Simulation summary

- Hf3P2S3 (space group P-62m), +1% biaxial strain in the (0001) plane: PBE (0001) out-of-plane strain -0.496 %
- MnS (space group R-3m, #166), -3.6% biaxial strain in the (0001) plane: PBEsol (0001) out-of-plane strain 3.428 %
- HfPtSe4 (space group P-3m1, #164), -0.75% biaxial strain in the (0001) plane: rev-vdW-DF2 (0001) out-of-plane strain 0.711 %
- Ge2Y2Te5 (space group P-3m1), +1.5% biaxial strain in the (0001) plane: rVV10 (0001) out-of-plane strain -1.146 %
- CuInP2Se6 (space group P-31c, #163), +0.75% biaxial strain in the (0001) plane: PBE+D3(BJ) (0001) out-of-plane strain -0.435 %
- AlO3Sc (space group R3c, #161), +1.6% biaxial strain in the (0001) plane: PBEsol (0001) out-of-plane strain -1.218 %
- GaS (space group R-3m), -2.4% biaxial strain in the (0001) plane: PBE+D3(BJ) (0001) out-of-plane strain 1.306 %
- Mg4Zn4S5Se3 (space group R3m), -3% biaxial strain in the (0001) plane: PBEsol (0001) out-of-plane strain 2.170 %
- AlC2Ta3 MAX phase, +1% biaxial strain in the (0001) plane: PBEsol (0001) out-of-plane strain -0.694 %
- MoSTe (space group P-3m1, #164), +3% biaxial strain in the (0001) plane: PBE+D3(BJ) (0001) out-of-plane strain -1.432 %
- HfMoSeTe3 (space group P3m1, #156), +1% biaxial strain in the (0001) plane: rev-vdW-DF2 (0001) out-of-plane strain -0.898 %
- AlAs4In3 (space group R3m, #160), -1.6% biaxial strain in the (0001) plane: PBEsol (0001) out-of-plane strain 0.957 %